Simulation summary

Crystal	Case	Functional	Remark	ΔEB(N 1s) referenced to the average line position inside the a-Si3N4 layer [eV]
a-Al2O3/a-Si3N4 stack	N atom (bonded to 2 Si at 1.70 to 1.71 Å and 1 Al at 1.82 Å; 1.5 Å into the amorphous Si3N4 from the interface) in a stack	HSE06 ΔSCF	atoms' shifts narrowly missed their lab check; one small model of the interface	0.05